When Mg_{Pt}⁰ in Al2Mg3Pt3 in P63/mcm (32-atom simulation cell, with respect to the elemental phases) is calculated with PET-OMAD-S (machine-learned potential), the defect formation enthalpy ΔH_f is 1.9 eV.
We ran DFT (LDA) on Te_{i}⁰ in RbTe in Pbam (Te-rich environment, 32 atoms per supercell) (remark: doubtful: it includes the strain energy of another functional's geometry) and found that its defect formation enthalpy ΔH_f is 0.5 eV.
We ran DFT-PBEsol on Mn_{Si}⁰ in Mn2SiW in P4/mmm (32-atom simulation cell, with respect to the elemental phases) and found that its defect formation enthalpy ΔH_f is 1.0 eV.
We ran SevenNet-l3i5 (machine-learned potential) on Ta_{La}⁰ in LaO9Ta3 in Pnma (52-atom simulation cell, with respect to the elemental phases) and found that its defect formation enthalpy ΔH_f is 5.8 eV.
We ran DFT-PBEsol on V_{Cd}⁰ (site 3 of 4) in Cd6S5Se in Pmmm (24-atom simulation cell, with respect to the elemental phases) and found that its defect formation enthalpy ΔH_f is 2.4 eV.
When O_{i}⁰ in Ge2PbSr2 in Cmmm (30-atom simulation cell, with respect to the elemental phases) is calculated with r2SCAN+rVV10, the defect formation enthalpy ΔH_f is -3.2 eV.
We ran hybrid DFT (HSE06) on V_{Au}⁰ (next to 9 Au and 1 Cu) in Au11CuSr in P-1 (26-atom simulation cell, with respect to the elemental phases) (remark: doubtful: it includes the strain energy of another functional's geometry) and found that its defect formation enthalpy ΔH_f is 0.8 eV.
When Sn_{Ge}⁰ in GeSi4Sn3 in R3 (32-atom simulation cell, with respect to the elemental phases) is calculated with DFT (r2SCAN), the defect formation enthalpy ΔH_f is -0.1 eV.